Compound & System & Functional & Remark & Activation barrier from the separately adsorbed reactants [eV] \\
\hline
CH$_{2}$CO* + O* → CHCO* + OH* on Ru(10$\bar{1}$5) & - & RPBE//rev-vdW-DF2 & a lower path, on which other bonds change too, may exist & 1.75 \\
H$_{2}$* + F* → HF* + H* on Mo(110) predosed to 7.1 F per nm² & supercell area of 1.12 nm² & r²SCAN+rVV10//rev-vdW-DF2 & the same calculation in rev-vdW-DF2 missed its lab check on clean surfaces' barriers; the layer rearranges into a higher form than its reference, and a lower one may exist & 0.86 \\